DFT results

[r2SCAN meta-GGA] Ru at a Sc site of the [11̄0] Σ3 (112) symmetric tilt grain boundary in ordered L1_2 Al₃Sc, lowest-energy site, one solute atom per 1.64 nm²: closest Ru-Al separation at the solute atom = 2.56 Å, V_Voronoi of the Ru solute = 14.8 Å^3